Sc4ZrAg (P4/mmm) by DFT-r2SCAN => volume 23.1 A^3/atom